Computed values

tetragonal SrIrAlSi2 [I-4m2] | r2SCAN meta-GGA | bare intraband plasma frequency ħω_p: 3.89 eV | unscreened plasma energy (minimum over polarisation directions): 2.72 eV | lowest bulk plasmon energy: 16.15 eV | solar absorptivity of the opaque material: 49 % | VLT (10 nm film): 27 % | width of the energy range where the principal components of Re ε differ in sign: 0.00 eV
orthorhombic Sr3ZnGa2 [Cmmm] | r2SCAN meta-GGA | bare intraband plasma frequency ħω_p: 4.91 eV | unscreened plasma energy (minimum over polarisation directions): 4.78 eV | lowest bulk plasmon energy: 10.60 eV | −Re(ε)/Im(ε) at a wavelength of 633 nm: 0.79 | solar absorptivity of the opaque material: 33 % | VLT (10 nm film): 38 %